intermetallic BaCa2LaIr (P4/mmm, No. 123) / r²SCAN / net magnetic moment μ 0.00 Bohr magnetons per atom
HfGeO4 (Cmcm, No. 63) / r2SCANh / net magnetic moment μ 0.00 Bohr magnetons per atom